Calculations on an O atom (bonded to 1 In, 1 Ga and 1 Zn at 1.83 to 2.14 Å) in low-density a-InGaZnO4 model with ρ = 5.53 g·cm⁻³ (defect-free, quenched sample 8) with HSE06 on r2SCAN geometries (remark: such values missed their lab check; a learned potential made the glass) yield a quadrupole coupling C_Q of ¹⁷O of 5.51 MHz.